Computed values

At the MACE-MPA-0 (machine-learned potential) level, the magnesium zirconium carbide MgZr2C (space group P6_3/mmc) shows an elastic constant C44 of 22.16 GPa, a Poisson's ratio (Voigt–Reuss–Hill average) of 0.338, a polycrystalline longitudinal elastic wave velocity vl of 4.807 km/s, an aggregate shear-wave velocity VS of 2.379 km/s and a Debye temperature (elastic) of 298.4 K.